First-principles data

1. BaCuO2 (Cmcm): r²SCAN Ba 5p orbital occupancy per atom 5.9, Ba 5p-band center vs. VBM (occupied states) -11.85 eV, Cu 3d orbital occupancy per atom 9.3, Cu 3d-band center vs. VBM (occupied states) -3.07 eV, O 2p orbital occupancy per atom 5.2, O 2p-band center vs. VBM (occupied states) -2.84 eV
2. Ta3Nb2Pt (P4/mmm, No. 123): r²SCAN DOS at EF with SOC 0.78 per eV per atom, E_coh with spin-orbit coupling 6.98 eV/atom